First-principles data

crystal  symmetry  case  theory  distance from the Ar atom to its nearest neighbour, Al (charge +2) [Å]  distance from the Ar atom to its nearest neighbour, Al (charge 0) [Å]
ordered In0.5Al0.5P  P-4m2  Ar interstitial defect  DD-RSH-CAM  2.51  2.58